Q: What does PET-MAD-S 1.6+D3(BJ) (machine-learned potential) give for a sheet of NbMoReS6 in Cm (2 layers)?
A: The cleaving energy is 0.50 J m-2.

Q: What does PBE+D3(BJ) give for a sheet of SnCuO2 in P4mm (2 layers)?
A: The cleaving energy is 0.39 J m-2.

Task: estimate the CHGNet 0.3.0+D3(BJ) (machine-learned potential) result for a sheet of 24H-CdI2 in P3m1 (3 layers).
Answer: cleaving energy 0.22 J m-2

Q: What does PBE+D3(BJ) give for a 2D slab of Ga$_{2}$TeSe in No. 8 (1 ML)?
A: The cleaving energy is 0.32 J m-2.

Q: What does rev-vdW-DF2 give for a sheet of InMnPCl in R3m (2 layers)?
A: The cleaving energy is 0.39 J m-2.

Task: estimate the PBE+D3(BJ) result for a 2D slab of NbWS$_{4}$ in No. 8 (1 ML).
Answer: cleaving energy 0.61 J m-2

Q: What does PET-OMAD-S+D3(BJ) (machine-learned potential) give for a sheet of BiSbSeTe2 in C2/m (2 layers)?
A: The cleaving energy is 0.70 J m-2.

Q: What does optB88-vdW give for a sheet of 1T-HfS2 in P-3m1 (2 layers)?
A: The cleaving energy is 0.37 J m-2.

Q: What does PBE+D3(BJ) give for a nanosheet of Hf2SSeTe2 in Cm, #8 (4-layer slab)?
A: The cleaving energy is 0.46 J m-2.

Task: estimate the PBE+D3(BJ) result for a sheet of Hf2TeSe3 in P-3m1 (2 layers).
Answer: cleaving energy 0.45 J m-2

Q: What does PBE+D3(BJ) give for a 2D slab of Janus SnSSe (3-layer)?
A: The cleaving energy is 0.36 J m-2.

Q: What does PET-MAD-S 1.6+D3(BJ) (machine-learned potential) give for a 2D slab of SnGeSb$_{4}$Te$_{8}$ in No. 8 (2-layer)?
A: The cleaving energy is 0.39 J m-2.

Task: estimate the rev-vdW-DF2 result for a 2D slab of WMoO$_{6}$ in No. 38 (1 ML).
Answer: cleaving energy 0.29 J m-2

Q: What does PET-OMat-S+D3(BJ) (machine-learned potential) give for a 2D slab of ZrSnS$_{4}$ in No. 10 (1 ML)?
A: The cleaving energy is 0.36 J m-2.

Task: estimate the PET-MAD-S 1.6+D3(BJ) (machine-learned potential) result for a 2D slab of ZnGeBr$_{6}$ in No. 146 (1 ML).
Answer: cleaving energy 0.22 J m-2

Task: estimate the LDA result for a 2D slab of TiSnSe$_{4}$ in No. 10 (2-layer).
Answer: cleaving energy 0.23 J m-2